DFT results

With ωB97X-D3(BJ), we obtain for the product complex for the gas-phase ligand-exchange reaction AlF₃ + SnCl₄ → AlClF₂ + SnCl₃F (multiplicity: singlet) a relative entropy at 298 K and 1 bar (vs. separated reactants) of -146.1 J/(mol K), a F–Sn distance for the extra bond between the two reactants of 2.21 Å, a MBO(F–Sn) for the additional bond between reactants 1 and 2 of 0.32 and a Hirshfeld charge of the first reactant fragment of -0.10 e. With LAK on r2SCAN geometries, we obtain for a Ga atom (bonded to 4 O; 3.19 Å from the defect) at an O vacancy with one H 2.2 Å away (charge -1; as H on metal; the missing O was bonded to 3 Ga; the metals nearest to the vacant site are Ga at 1.5 Å, Ga at 1.6 Å, Ga at 2.2 Å, In at 3.2 Å and Ga at 3.4 Å) in In-Ga-O in the amorphous phase (In:Ga at. ratio 1:5) (remark: such values missed their lab check; a learned potential made the glass; metals trap two of the electrons, and in HSE06 such forms are almost never as stable as charge +1) a C_Q(⁷¹Ga) of -18.1 MHz. Calculations on an O atom (bonded to 3 In; 3.68 Å from the defect) at interstitial H (charge +1; as a hydroxyl; nearest metals Zn at 2.3 Å, In at 2.6 Å, In at 2.7 Å, In at 2.8 Å and In at 3.0 Å) in In-Zn-O in the amorphous phase (In:Zn at. ratio 2:1) with HSE06 on r2SCAN geometries (remark: such values missed their lab check; a learned potential made the glass) yield a ¹⁷O C_Q of 3.75 MHz. Calculations on a Zn atom (bonded to 5 O; to 4 O without the defect; 2.64 Å from the defect) at interstitial H (charge -1; as a hydroxyl; nearest metals Zn at 2.3 Å, Zn at 2.4 Å, Zn at 2.6 Å, Ga at 2.6 Å and Zn at 2.6 Å) in Ga-Zn-O in the amorphous phase (Ga:Zn at. ratio 1:5) with HSE06 on r2SCAN geometries (remark: such values missed their lab check; a learned potential made the glass; metals trap two of the electrons, and in HSE06 such forms are almost never as stable as charge +1; includes a lasting rearrangement of the glass) yield a QCC C_Q for Zn-67 of 17.3 MHz. Calculations on a Zn atom (bonded to 4 O at 1.90 to 2.00 Å) in amorphous In-Ga-Zn oxide (In:Ga:Zn = 1:3:6) (defect-free, quenched sample 8) with r2SCAN with semicore states (remark: such values missed their lab check; a learned potential made the glass) yield a QCC C_Q for Zn-67 of -16.3 MHz. Calculations on SiCH₃ on η2-CuAl(001), Al/Cu termination, axes chosen so that b < c < a with r2SCAN+rVV10//rev-vdW-DF2 (remark: the same calculation in rev-vdW-DF2 missed its lab check) yield a reaction energy to form it from the gases CH₄, SiH₄ and H₂ of -0.13 eV. With PBEsol ΔSCF on r2SCAN+rVV10 geometries, we obtain for a C atom (bonded to 2 O and C, and to O of the surface) of intact adsorbed EtCOOH on bare monoclinic HfO2(-111) (coverage 0.76 per nm²) (remark: its lab check passed, but had no case like this; at best metastable, as a reacted form is lower; a bond of the surface opens) a C 1s BE (vs. E_vac of the adsorbate-free surface, one-point calibration to experiment) of 294.21 eV. Calculations on the band of the Si-O stretch of OH bonded to Si (mixed with the motion of the slab's own bonds; the lower in wavenumber of 2 such; one mode per cell) at the reacting site before the step O-H* + Si2Cl6 → O-Si(SiCl3)Cl2* + HCl (SiCl3 = trichlorosilyl) on amorphous SiO₂ slab bearing 4.1 OH per square nanometer of surface (supercell cross-section 1.5 nm²) with r2SCAN+rVV10 (remark: one small patch, and a learned potential made the glass; less sure, as it couples to atoms that were held) yield an assigned motion's contribution to the vibrational band of 76 %. With LAK with a full core hole on r2SCAN geometries, we obtain for an O atom (neighbours Ga at 1.87 Å (which has 4 O), Ga at 2.00 Å (5 O), In at 2.11 Å (4 O), In at 2.56 Å (5 O)) in In-Ga-O in the amorphous phase (In:Ga at. ratio 1:1) (quenched, defect-free, sample ID 5, 1 eV broadening applied, energy calibrant: measured ZnO peak) (remark: such values missed their lab check; a learned potential made the glass) an O K-edge onset energy (σ = 0.25 Mb) of 531.59 eV, an E_centroid (O K-edge XAS, 528–548 eV) of 538.59 eV, an O K-edge XANES peak energy (peak 1 of 2) of 534.3 eV and a hν at the 2nd of 2 O K-edge absorption maxima of 539.0 eV. With r2SCAN+rVV10, we obtain for a neutral N atom on Si's site in clean strained Si(001)-(2×1), ε_∥ = +3.0% (periodic surface cell, 2.51 nm²) (remark: a bare dimer is flat rather than buckled in some state; includes a rearrangement of the surface; on this stretched face a flat dimer may be lower) a mean nitrogen–host bond length in the third atomic layer under a dimer row of 1.96 Å and a d_avg of the N–host bonds with N in atomic layer 6 of 2.05 Å. With DFT-r2SCAN, we obtain for B trapped at a vacancy of Al in PtAl2 (Fm-3m) (B next to 3 Pt and 3 Al, including the vacancy's formation, B taken from B2H6 with release of H2, removed Al referred to the pure element) (remark: not checked against measurements) a solution energy without ZPE correction of 2.95 eV and a heat of solution with zero-point correction of 2.57 eV. With PBEsol on rescaled r2SCAN geometries, we obtain for interstitial Br in RuSi (Pm-3m) (most stable site, Br taken from HBr with release of H2) (remark: not checked against measurements; the small cell strains the interstitial, raising its energy) a solution energy without ZPE correction of 10.81 eV and a ΔE_sol (with r2SCAN ZPE correction) of 10.83 eV. Calculations on an isolated Al adatom at an Ti-alloyed B-type step edge on Al(111) (Ti in alternate edge sites) with transition-state theory on RPBE with PBEsol's prefactor (remark: the same calculation in r2SCAN+rVV10 missed its lab check on barriers; the slab's magnetism may be an artefact; the added element's arrangement is assumed) yield a hopping rate per path for step descent at 25 °C of 1.1e+07 s⁻¹, a hopping rate per path for step descent at 100 °C of 1.4e+08 s⁻¹, a hopping rate per path for step descent at 250 °C of 2.4e+09 s⁻¹ and a hopping rate per path for step descent at 400 °C of 1.2e+10 s⁻¹. Calculations on the Si_Hf–Ta_Hf complex in ordered Hf₀.₅Zr₀.₅O₂ (Pc) (polar orthorhombic phase, Hf and Zr in alternate (001) planes, charge 0, spin 1/2, about C1 symmetry, nucleus: Ta with 7 O at 1.95 to 2.39 Å, part of the defect and with the most spin) with PBEsol on HSE06 geometries (remark: transition-metal guests' couplings missed their lab check; this charge is never the stable one; much of the isotropic part may be the PAW potential's error; the PAW potential made test molecules' isotropic parts too large; the orbital term is left out, and may be large; the isotropic part lacks core polarization) yield an isotropic part a_iso of the ¹⁸¹Ta hyperfine tensor of -242 MHz. With optB88-vdW//rev-vdW-DF2, we obtain for the reaction Cu(hfac)(vtms)(g) + 21/8 O3(g) → Cu(s) + vtms(g) + 5/4 CF4(g) + 7/8 CO2(g) + 23/8 CO(g) + 21/8 O2(g) + HF(g) (hfac: hexafluoroacetylacetonate, vtms: vinyltrimethylsilane, SiC5H12) (remark: this method missed its lab check, putting depositions too far uphill) a ZPE-uncorrected reaction energy (electronic energies only) of -7.03 eV, a ΔG_rxn (200 °C, each gas at 1 bar) of -11.78 eV, a ΔG_rxn (300 °C, each gas at 1 bar) of -12.71 eV and a ΔG_rxn (400 °C, each gas at 1 bar) of -13.62 eV. Calculations on the S recoil in MoS₂ (molybdenum(IV) sulfide) (2H, 3-fold Mo-coordinated PKA, 150 atoms, T = 0 K, r2SCAN+rVV10 lattice constants, PKA direction [0.7 0.3 -1 0.48] at 31° to a bond, impact parameter 0.8 Å on the S atom 4.4 Å ahead) with r2SCAN molecular dynamics (remark: not checked against measurements; from the kinematics of one head-on collision with a free atom) yield a minimum incident H ion energy to transfer the threshold displacement energy (any surviving defect) of 415 eV, a minimum incident He ion energy to transfer the threshold displacement energy (any surviving defect) of 124 eV, a minimum incident B ion energy to transfer the threshold displacement energy (any surviving defect) of 65.1 eV, a minimum incident F ion energy to transfer the threshold displacement energy (any surviving defect) of 52.5 eV, a minimum incident Ar ion energy to transfer the threshold displacement energy (any surviving defect) of 49.7 eV and a minimum incident As ion energy to transfer the threshold displacement energy (any surviving defect) of 58.5 eV.